Simulation summary

The reaction Ru(EtCp)2 → C14H17Ru* + H* (by C-H scission; Ru(EtCp)2 = bis(ethylcyclopentadienyl)ruthenium) at a full inhibitor layer of bis(dimethylamino)dimethylsilane (bound by SiMe2(NMe2)2 → SiC6H17N2* + ½ H2; 2.0 per nm²), less one molecule per cell, on clean Mo(110) (1.54 nm² supercell) was studied in optB88-vdW//r2SCAN+rVV10 (remark: not checked against measurements; the inhibitors move aside, over an unknown barrier), where its energy change of reaction from isolated reactants to adsorbed products equals -2.40 eV.
Within HSE06-D3(BJ)//r2SCAN+rVV10, the reaction SiHCl3(g) → SiHCl2* + Cl* (dissociative adsorption) at the two atoms of one dimer (bare Si and bare Si) on otherwise hydrogen-terminated silicon (001)-(2×1) with one phosphorus atom in the nearest equivalent top site not bonded to the reaction site (no P–H bond, A = 2.36 nm²) (remark: r2SCAN+rVV10 missed its lab check on barriers) is found to have an activation energy with respect to the adsorbed reactant of 0.14 eV, a saddle-point energy relative to the separated reactants of -0.40 eV, a reverse barrier height Eb,rev of 2.24 eV and a max(Ej − Ei) over all states i and later states j of the reaction path of 0.14 eV.
Within transition-state theory on optB88-vdW//r2SCAN+rVV10, tetrakis(dimethylamido)hafnium adsorbed on a full inhibitor layer of pivalic acid (bound by tBuCOOH → C5H9O2* + ½ H2; 3.8 per nm²) on bare Ru(0001) (1.57 nm² cell) (remark: not checked against measurements; with estimated vibrations) is found to have a log10[k_des,mol (s⁻¹)] at 150 °C of 10.0, a log10[k_des,mol (s⁻¹)] at 250 °C of 11.8 and a log10[k_des,mol (s⁻¹)] at 350 °C of 12.9.
Within rev-vdW-DF2, an ordered monolayer of the phosphonic acid C8H19O3P (R-PO(OH)2 → RPO3H* + ½ H2, R = octyl) on clean Ag(111) (3.47 molecules/nm², 1 per cell) (remark: this kind of calculation missed its lab check; such tilts were far too large) is found to have an inclination of the molecular tails to the surface normal of 54 degrees.
Within rev-vdW-DF2, the band of the antisymmetric Zn-O stretch of O bonded to four Zn (mixed with the skeletal bend at Zn bonded to two F and two O; skeletal bend at Zn bonded to F and three O; 8 modes per cell) on fluorinated wurtzite ZnO(10-10), with 11.9 F per nm² (1.3 nm² cell) is found to have a mean bond distance of the stretching bonds of 1.966 Å.
a two-atom system of uncharged Zn and Zr in free space (most stable electronic state found, E = 0 for the dissociated atoms) was studied in scalar-relativistic LDA (remark: not checked against measurements), where its pair interaction energy at an interatomic distance of 2.2 Å equals -0.298 eV, its pair interaction energy at an interatomic distance of 2.4 Å equals -0.838 eV and its pair interaction energy at an interatomic distance of 2.6 Å equals -0.977 eV.
Within transition-state theory on HSE06-D3(BJ)//r2SCAN+rVV10, the reaction O-H* + Ru(EtCp)2 → O-Ru(EtCp)* + EtCpH (Ru(EtCp)2 = bis(ethylcyclopentadienyl)ruthenium) at a full inhibitor layer of hexamethyldisilazane (bound by SiMe3(NHSiMe3) + H* → SiC3H9* + SiC3H11N; 2.8 per nm²), less one molecule per cell, on amorphous SiO2 surface with an OH density of 4.1 nm⁻² (1.45 nm² supercell, gas pressure 10 Pa) (remark: not checked against measurements; one patch of a glass that a learned potential made; the slab has a lower form; with estimated vibrations) is found to have a common logarithm of the net per-site reaction rate in s⁻¹ at 150 °C, competition from other reactions ignored of -25.1, a common logarithm of the net per-site reaction rate in s⁻¹ at 250 °C, competition from other reactions ignored of -21.0 and a common logarithm of the net per-site reaction rate in s⁻¹ at 350 °C, competition from other reactions ignored of -18.1.
An H on metal at an O vacancy holding one H (charge +1) in amorphous Ga-Zn oxide (Ga:Zn = 2:1) was studied in HSE06 on r2SCAN geometries (remark: such values missed their lab check, which had only other elements; a learned potential made the glass; some sites include a lasting rearrangement of the glass), where its average absolute value of C_Q(²H) across 6 sites equals 0.075 MHz, its magnitude of the ²H NQCC C_Q, lowest of 6 sites equals 0.057 MHz, its magnitude of the ²H NQCC C_Q, highest of 6 sites equals 0.098 MHz and its 1σ spread in the magnitude of C_Q(²H) across 6 sites equals 0.014 MHz.
A free-standing 1.56 nm diameter [111] nanowire of ruthenium aluminide (No. 221) (74 atoms per unit cell, composition Al37Ru37, T = 300 K, transport along the wire axis) was studied in RPBE on rescaled r2SCAN geometries (remark: not checked against measurements; functionals differ widely on its moments; the k-mesh may miscount a channel), where its ballistic conductance equals 12.4 G₀, its Sharvin conductance per unit cross section GSh/A equals 0.493 ×10¹⁵ S/m², its ballistic conductance per area normalized to the bulk value equals 0.365, its (σ/τ)/(σ/τ)_bulk at equal constant τ equals 0.129 and its ratio of majority-spin to total ballistic conductance equals 47 %.
HfPdGa (P-62c) (r2SCAN structure) was studied in HSE06 + Boltzmann transport with a constant relaxation time (remark: the same calculation in r2SCAN missed its lab check on Hall coefficients for a constant mean free path; so anisotropic that a polycrystal's value can lie far from the mean), where its low-field ordinary Hall constant at 295 K for a field applied along the a direction (positive if hole-like) equals -17.0 ×10⁻¹⁰ m³/C, its low-field ordinary Hall coeff. (295 K, B ∥ c, n-type negative) equals -28.4 ×10⁻¹⁰ m³/C and its ordinary RH at 295 K (low-field limit, directional average, negative if electron-like) equals -20.8 ×10⁻¹⁰ m³/C.
Within rev-vdW-DF2//r2SCAN+rVV10, the reaction [C5H9O2]* + HfCp(NMe2)3 → NMe2* + [C5H9O2]Hf(C5H5)(NMe2)2 (HfCp(NMe2)3 = (cyclopentadienyl)tris(dimethylamido)hafnium) at a full inhibitor layer of pivalic acid (bound by tBuCOOH + NH2* → C5H9O2* + NH3; 3.4 per nm²) on a-Si3N4 with 4.3 NH2/nm² and 4.3 NH/nm² (1.16 nm² supercell) (remark: not checked against measurements; from a constrained structure, not a true saddle; its edge-sharing tetrahedra may be unusually reactive; one patch of a glass that a learned potential made; other bonds change too; the slab has a lower form) is found to have an ETS − E(separated reactants) of 6.10 eV and an energy barrier with respect to the adsorbed state of 6.77 eV.
Within transition-state theory on ωB97M-V//r2SCAN+rVV10, the reaction O-HfCl3* + H2O → O-HfCl2(OH)* + HCl (co-reactant's ligand exchange; following O-H* + HfCl4 → O-HfCl3* + HCl; the grafted Hf is bonded to one O and one OH of the surface) on amorphous HfO2 surface with an OH density of 6.7 nm⁻² (1.19 nm² surface cell) (remark: r2SCAN+rVV10 missed its lab check on barriers; one patch of a glass that a learned potential made; the barrier may be largely the molecule's release from another site; the products lie above the transition state) is found to have a log10 of the rate constant in s⁻¹ from the adsorbed state at 400 °C of 4.9.
diffusion of the Al self-interstitial along the Σ3 (112)[1-10] symmetric tilt grain boundary in CsCl-type NiAl was studied in r²SCAN (remark: not checked against measurements; the defect's lowest form includes an antisite, and might come apart), where its E_segr vs the same defect in bulk NiAl (<0 = bound) equals -1.38 eV.
gaseous Al(allyl)Me2 (name: (allyl)dimethylaluminium) was studied in ωB97M-V//ωB97X-D3(BJ) (remark: not checked against measurements; the ion is at best metastable), where its EA_ad equals -0.07 eV and its anion VDE equals 0.90 eV.
Within r²SCAN, an O atom (bonded to 2 In, 1 Ga and 1 Zn; 2.35 Å from the defect) at interstitial H (charge -1; as a hydroxyl; nearest metals Zn at 2.5 Å, In at 2.7 Å, Ga at 2.7 Å, Ga at 2.9 Å and Ga at 3.0 Å) in amorphous In-Ga-Zn oxide (In:Ga:Zn = 2:1:2) (remark: not checked against measurements; a learned potential made the glass; it may ionize in a larger cell; metals trap two of the electrons, and in HSE06 such forms are almost never as stable as charge +1; includes a lasting rearrangement of the glass; without the cell's charged background, about 0.2 eV higher per unit of positive charge; with the core hole its sign may differ) is found to have an initial-state O 1s binding energy relative to the average for oxygen in the defect-free film of 0.12 eV and a ΔEB(O 1s, initial state) with respect to the same site in the defect-free cell of -0.12 eV.
gaseous GeH2(OH2) (name: aquadihydridogermanium) was studied in ωB97M-V without VV10//ωB97X-D3(BJ), where its permanent electric dipole moment equals 3.39 D.
gaseous TiCl3(NC4H8) (name: trichloro(pyrrolidino)titanium) was studied in ωB97M-V//ωB97X-D3(BJ), where its Ti 3d contribution to the orbital occupied by the extra electron at the optimized anion geometry equals 79 %, its Cl 3p contribution to the orbital occupied by the extra electron at the optimized anion geometry equals 12 %, its fraction of the excess-electron orbital not spanned by the occupied free-atom shells at the anion equilibrium geometry equals 8 % and its √⟨r²⟩ of the excess-electron orbital at the anion's equilibrium structure equals 1.3 Å.
Within rev-vdW-DF2//r2SCAN+rVV10, the reaction CoCp2 → Co(C5H5)* + C5H5* (CoCp2 = bis(cyclopentadienyl)cobalt) on clean Co(0001) (0.84 nm² supercell) (remark: r2SCAN+rVV10 missed its lab check on barriers; crowded by its periodic images; from a constrained structure, not a true saddle; the adsorbed molecule has a nearly broken bond) is found to have an energy barrier with respect to the adsorbed state of 0.56 eV.
Within ωB97M-V/SMD//B3LYP-D4, the oxidation of the Si-Si bond in the silicon cluster model Si(SiH3)(OH)2-SiH3 by H2O2 in aqueous solution (multistep oxidation in 1 M etchant with 3 extra explicit solvent waters) (remark: this method missed its lab check) is found to have a ΔG‡ at 25 °C (maximum rise in G from the reactants or any prior minimum) of 86.6 kJ mol⁻¹, a log₁₀(k_TST/s⁻¹) per bond (25 °C, [etchant] = 1 M) of -2.4 and a log10 of the bimolecular Eyring rate constant per bond (L mol⁻¹ s⁻¹, 25 °C, dilute limit) of -2.4.
Within HSE06 on r2SCAN geometries, β-Ga2O3:Y (C2/m) with [Y] = 1.6×10²¹ cm⁻³ (4.17% of the Ga sites) (periodically repeated neutral dopants, site with 6 O neighbors and point symmetry m, r2SCAN lattice constants of the pristine host, no SOC) (remark: not checked against measurements) is found to have a relative conduction band velocity at EF assuming one electron per dopant (doped over undoped, with the dopant-array band-folding correction) of 1, a spectral weight of the unfolded conduction band at the level corresponding to one electron per dopant of 94 %, an Y-projected weight of the conduction band at the EF expected for one electron per dopant of 0.8 % and a replaced-atom character of the undoped conduction band at the energy corresponding to a filling of one electron per dopant of 2.1 %.
Within HSE06 on r2SCAN geometries, an O atom (neighbours Ga at 1.85 Å (which has 4 O), In at 2.04 Å (5 O), In at 2.22 Å (5 O); 2.87 Å from the defect) at an O vacancy (charge +2; the missing O was bonded to 3 In; nearest metals In at 2.3 Å, In at 2.5 Å, In at 3.0 Å, In at 3.2 Å and In at 3.5 Å) in amorphous In-Ga-Zn oxide (In:Ga:Zn = 10:1:1) (remark: such values missed their lab check; a learned potential made the glass) is found to have a ¹⁷O quadrupole coupling constant (C_Q) of 5.93 MHz and a quadrupolar asymmetry parameter ηQ of 0.42.
Within ωB97M-V/SMD//B3LYP-D4 with 12 explicit outer waters plus a DLPNO-CCSD(T) correction found without them, the aqueous equilibrium [WO2(OH)2(H2O)2] + C4H6O5 ⇌ [WO(C4H4O5)(OH)2] + 3 H2O (ligand, in any protonation state: L-malate) (remark: not checked against measurements, and ωB97M-V/SMD's mean absolute error on binding constants is 1.8 log units) is found to have a log10 equilibrium constant (25 °C) of 2.7.
One CO2 molecule in non-crystalline SiC hydrogenated to 42 at.% H (cell formula Si40C44H60) (closest guest–host pair O···H at 2.07 Å, in one cell's bottleneck centred 1.45 Å from the nearest atom of the glass without the guest) was studied in PBE0-D3(BJ) on r2SCAN+rVV10 geometries (remark: not checked against measurements; the glass is a bond-switching model; for the intact gas, which may also react with the glass; the barrier is only a lower bound for its path), where its energy barrier for permeation from the gas phase to the highest saddle point on the most favourable path through the glass equals 1.64 eV and its Ea for diffusion (highest transition state on the easiest route through the glass vs. the most stable site) equals 2.03 eV.
Within RPBE//r2SCAN+rVV10, the reaction Si-H* + Ir(acac)3 → Si-Ir(acac)2* + Hacac (ligand exchange on a hydrogen-ended surface) on Si(100)-(2×1), with one H on each dimer atom (1.18 nm² cell) (remark: not checked against measurements; a structure isn't fully relaxed; crowded by its periodic images) is found to have a saddle-point energy relative to the separated reactants of 2.96 eV.